First-principles data

Hf2SnS3Se3, 2D form by PBE -> ionization potential (IP) 5.97 eV
tetragonal LuRu2Si2(100) surface (I4/mmm), t_film = 4.2 Å by PBE -> electronic DOS in a window of about ±0.2 eV centered on the Fermi energy 1.020 states/eV per atom
trigonal Ga2AlP2As(11-20) surface (P3m1), t_film = 7.9 Å by PBEsol+D3 -> electron affinity (EA) 4.10 eV
Ge4H, 2D form by optB88-vdW -> ionization potential (IP) 4.36 eV
L12 PtCu3 by PBE -> average volume per atom 13.0 Å³/atom
tetragonal TiNbO4 (I-4m2) by PBEsol -> ρ_calc 4.668 g/cm3, mean nearest-neighbor separation 1.988 Å, average distance between Ti and its 6 nearest neighbours 1.996 Å
TiIrSi2 (Pmc21), (110) surface, 8.9 Å film by r2SCAN (remark: doubtful: it includes the strain energy of another functional's geometry) -> γ_surf 0.97 J m-2
orthorhombic AgCuPdSn(100) surface (Pmn2_1), t_film = 9.0 Å by PBEsol -> mean nearest-neighbor separation 2.712 Å, film thickness measured between the outermost atomic centers 7.048 Å, shortest interatomic distance 2.673 Å
orthorhombic Ti2NbVO8 (C222) by PBEsol -> ΔHf -2.86 eV atom⁻¹
monoclinic VNbO4(010) surface (P2_1/c), t_film = 7.1 Å by PBEsol -> net spin moment 0.27 μB per atom
monoclinic ordered PtGe0.125Si0.875 (Pm) by PBE -> electronic DOS in a window of about ±0.4 eV centered on the Fermi energy 0.250 states/eV per atom
monoclinic ordered Ge0.5Si2.5N4 (Pm), neutral missing N atom (site 8 of 8), cell size N_atoms = 28 by PBE (remark: doubtful) -> total magnetization of the cell 0.463 μB, maximum site-projected spin moment 0.092 μB